Simulation summary

According to DFT-PBEsol, VMoGe4 in C2/m has a longitudinal speed of sound in a polycrystal of 6.347 km/s, a transverse speed of sound in a polycrystal of 3.934 km/s and an elastic Debye temperature of 528.8 K.
At the DFT-HSE06 level, Nb6WPt in I4/mmm shows a density of states within about 0.2 eV of the Fermi level of 0.568 states/eV per atom, a shear modulus (Hill average) of 79.64 GPa, a Young's modulus (Hill average) of 212.9 GPa, an elastic constant C11 of 324.5 GPa, an elastic constant C12 of 179.9 GPa and an elastic constant C13 of 157.6 GPa.
According to DFT-r2SCAN, CaAg4P2 in Cmmm (+1.6% biaxial strain in the (001) plane, other dimensions held) has a mean distance to the nearest neighbour of 2.613 Å, a shortest distance from Ag to its first shell of neighbours of 2.662 Å and a longest distance from Ag to its first shell of neighbours of 2.944 Å.
According to DFT-r2SCAN, L12 Pd3Sn in Pm-3m (+2.4% biaxial strain in the (001) plane) has a density of 11.13 g/cm³, a mean distance to the nearest neighbour of 2.825 Å, a shortest distance from Pd to its first shell of neighbours of 2.825 Å, a longest distance from Pd to its first shell of neighbours of 2.897 Å and a strain normal to the (001) plane of -2.736 %.
At the GAM level, Mg2STe in P3m1 shows a lowest optical phonon at the zone centre (negative if imaginary) of 34.40 cm⁻¹.
According to DFT-r2SCAN, Li2GeS3 (lithium metathiogermanate) in Cc has an energy of formation of -1.05 eV/atom.
At the Stillinger-Weber (force field) level, CdHg3ZnS5 in R3m shows a volume of 23.9 Å³/atom.
At the DFT-r2SCAN level, BaCdAgGe2 in I-4m2 shows a volume of 23.9 Å³/atom.
At the DFT-r2SCAN level, Lu2Ag2Se3S in Cm (at 2 GPa) shows a volume of 23.5 Å³/atom.
At the DFT-HSE06 level, Rb4AuCl3 in Pm-3m shows a computed band gap of 4.07 eV.
At the DFT-r2SCAN level, Sn4Se7S in Cm shows a hole mass (harmonic mean over directions) of 0.535 m_e.
At the HISS level, Sr2Cr3As2O2 in I-4m2 shows a volume of 17.6 Å³/atom.